Computed values

MgB2C2 (Pbcn) by r2SCAN → computed VBM–CBM gap 1.24 eV
RbLa4InTe4 (P2/m), (001) surface by PBEsol → WF 1.09 eV
Mg3Ge3V2O12 (I2_12_12_1) by r2SCAN+U → incompressibility 172 GPa
Sr3PtSe2 (Cmcm) by r2SCAN+rVV10 → ρ 5.85 g/cc, energy above the convex hull of competing phases 49 meV atom⁻¹, cohesion energy 4.70 eV per atom, electronic density of states at the Fermi level N(E_F) 0.08 per eV per atom